Computed values

crystal & space group & functional & volume per atom [Å^3/atom] \\
\hline
CuCPS & R3m & mBEEF & 20.2 \\